First-principles data

formula & symmetry & functional & result \\
\hline
Ti$_3$Nb$_3$Pb$_2$ & #155 & r²SCAN & density 9.217 g/cm³; mean distance to the nearest neighbour 2.732 Å; lattice constant a 7.515 Å; lattice constant c 9.245 Å; mean distance from the Pb site to its 12 nearest neighbours 2.978 Å \\
Cu2B2SSe3 & P1 & HSE & density 5.349 g/cm³; mean distance to the nearest neighbour 2.090 Å; lattice constant a 5.988 Å; lattice constant b 5.989 Å; lattice constant c 7.432 Å \\